According to r2SCAN meta-GGA, BaSrTa2O6 [P4/mmm] has a mean atomic volume of 13.4 Å³ per atom.